Formula; Space group; Case; Functional; Result
ScTe; P63/mmc; Cl substituting for Te (site 2 of 2), 1 in 16; r²SCAN; near-Fermi-level density of states (DOS, window half-width ≈ 0.4 eV) 0.692 states/eV per atom
AlPt2MgBa; I-4m2, no. 119; Fe atom occupying a Pt lattice site, 1 in every 10 substituted; GGA-PBEsol; "near-Fermi-level density of states (DOS, window half-width ≈ 0.4 eV) 0.532 states/eV per atom; spin polarisation in the vicinity of the Fermi level -13.50 %; net magnetic moment of the simulation cell (spin only) 2.101 μB; largest atomic spin magnetic moment 2.236 μB"
CuAgFeO4; C2/c, no. 15; -; r²SCAN; "near-Fermi-level density of states (DOS, window half-width ≈ 0.4 eV) 0.272 states/eV per atom; spin polarisation in the vicinity of the Fermi level -58.02 %; largest atomic spin magnetic moment 2.298 μB"
AuSrF4; I4/mcm, no. 140; neutral vacancy on the Sr sublattice, 24 atoms per supercell; vdW-DF3-opt1; near-Fermi-level density of states (DOS, window half-width ≈ 0.4 eV) 0.452 states/eV per atom
Bi2CuZr6; P31m, no. 157; As atom occupying a Bi lattice site, 1 in every 6 substituted; r²SCAN; near-Fermi-level density of states (DOS, window half-width ≈ 0.4 eV) 0.756 states/eV per atom
Ge3Bi2S6; Cm, no. 8; As atom occupying a S lattice site (site 3 of 6), 1 in every 18 substituted; HSE; near-Fermi-level density of states (DOS, window half-width ≈ 0.4 eV) 0.128 states/eV per atom
Al7La6; R-3m, no. 166; -; r²SCAN; near-Fermi-level density of states (DOS, window half-width ≈ 0.4 eV) 0.646 states/eV per atom
La8Ge3Se5; R-3m, no. 166; S atom occupying a Se lattice site (site 1 of 3), 1 in every 10 substituted; HSE; near-Fermi-level density of states (DOS, window half-width ≈ 0.4 eV) 0.234 states/eV per atom
Mn4VZr; F-43m, no. 216; neutral vacancy on the Zr sublattice, 24 atoms per supercell; GGA-PBEsol; "near-Fermi-level density of states (DOS, window half-width ≈ 0.4 eV) 1.372 states/eV per atom; net magnetic moment of the simulation cell (spin only) 0.000 μB; largest atomic spin magnetic moment 0.000 μB"
Al12Ru; Im-3, no. 204; neutral Ru-on-Al antisite, 26 atoms per supercell; r²SCAN; near-Fermi-level density of states (DOS, window half-width ≈ 0.4 eV) 0.321 states/eV per atom
La2AuZnSi2; P-6m2; -; r²SCAN; near-Fermi-level density of states (DOS, window half-width ≈ 0.4 eV) 0.614 states/eV per atom
AlCuNiZr; P-3m1, no. 164; -; WC; near-Fermi-level density of states (DOS, window half-width ≈ 0.4 eV) 0.543 states/eV per atom
InTi3N2; P63/mmc, no. 194; neutral H interstitial defect, 48 atoms per supercell; LDA; near-Fermi-level density of states (DOS, window half-width ≈ 0.4 eV) 0.506 states/eV per atom
Al2Ga2SrBa; P4mm, no. 99; neutral H interstitial defect, 24 atoms per supercell; M06-SX; near-Fermi-level density of states (DOS, window half-width ≈ 0.4 eV) 0.210 states/eV per atom
AlBaAs2O8; P-3m1, no. 164; -; r²SCAN; "near-Fermi-level density of states (DOS, window half-width ≈ 0.4 eV) 0.563 states/eV per atom; isotropic shear modulus μ (Hill approximation) 32.68 GPa; E_Hill 85.71 GPa; C11 173.7 GPa; C12 90.07 GPa; C13 33.98 GPa"
CrMo2TaN2; P4mm, no. 99; -; r2SCAN+rVV10; "near-Fermi-level density of states (DOS, window half-width ≈ 0.4 eV) 0.367 states/eV per atom; spin polarisation in the vicinity of the Fermi level 18.28 %; largest atomic spin magnetic moment 2.356 μB"
Ta3B4; Immm, no. 71; Y atom occupying a Ta lattice site (7-fold site), 1 in every 15 substituted; HSE; near-Fermi-level density of states (DOS, window half-width ≈ 0.4 eV) 0.207 states/eV per atom
Bi2In2S2SeTe3; Imm2, no. 44; -; HSE; near-Fermi-level density of states (DOS, window half-width ≈ 0.4 eV) 0.310 states/eV per atom
LaCuO3; R-3c; Mg substituting for La, 1 in 8; rev-vdW-DF2; near-Fermi-level density of states (DOS, window half-width ≈ 0.4 eV) 0.251 states/eV per atom
ZnMg7Co; P-6, no. 174; -; r²SCAN; "near-Fermi-level density of states (DOS, window half-width ≈ 0.4 eV) 0.503 states/eV per atom; enthalpy of mixing ΔH_mix from the P-62m end members CoZn8 and CoMg8 -24.90 meV/atom"
Sn6Rh4Ba; I-42m, no. 121; -; HSE; near-Fermi-level density of states (DOS, window half-width ≈ 0.4 eV) 0.233 states/eV per atom
Ga4Pt3IrLa2; C222, no. 21; In atom occupying a Ga lattice site (site 3 of 3), 1 in every 12 substituted; r2SCAN+SOC; near-Fermi-level density of states (DOS, window half-width ≈ 0.4 eV) 0.529 states/eV per atom
Nb2MoRu; P4/mmm; neutral Nb-on-Ru antisite, 32-atom cell; HSE12s; near-Fermi-level density of states (DOS, window half-width ≈ 0.4 eV) 0.381 states/eV per atom
Pd9HfMg2; P4/mmm, no. 123; In atom occupying a Mg lattice site, 1 in every 4 substituted; BEEF-vdW; near-Fermi-level density of states (DOS, window half-width ≈ 0.4 eV) 0.751 states/eV per atom
tetra-auricupride (CuAu); -; Mo atom occupying an Au lattice site, 1 in every 16 substituted; HSE12; near-Fermi-level density of states (DOS, window half-width ≈ 0.4 eV) 0.234 states/eV per atom
BiGa5Sr5; P-6m2, no. 187; -; r2SCAN+SOC; near-Fermi-level density of states (DOS, window half-width ≈ 0.4 eV) 0.275 states/eV per atom
Ba4N2F; R-3m, no. 166; C atom occupying a N lattice site, 1 in every 8 substituted; GGA-PBEsol; near-Fermi-level density of states (DOS, window half-width ≈ 0.4 eV) 0.308 states/eV per atom
TiWMn4; F-43m; Mg substituting for Ti, 1 in 4; GGA-PBEsol; near-Fermi-level density of states (DOS, window half-width ≈ 0.4 eV) 1.354 states/eV per atom
ScTaAl4; F-43m; neutral Sc vacancy, 24-atom cell; r²SCAN; near-Fermi-level density of states (DOS, window half-width ≈ 0.4 eV) 0.397 states/eV per atom
Sn2RhIrMg4; P-6m2, no. 187; Co atom occupying a Rh lattice site, 1 in every 4 substituted; r2SCAN+rVV10; near-Fermi-level density of states (DOS, window half-width ≈ 0.4 eV) 0.401 states/eV per atom
Au8Pt4Ca; C2/m, no. 12; Ag atom occupying an Au lattice site (next to 6 Au and 4 Pt), 1 in every 16 substituted; GGA-PBEsol; near-Fermi-level density of states (DOS, window half-width ≈ 0.4 eV) 0.468 states/eV per atom
MgAg2In; Fm-3m; -; r2SCAN+D3(BJ); near-Fermi-level density of states (DOS, window half-width ≈ 0.4 eV) 0.222 states/eV per atom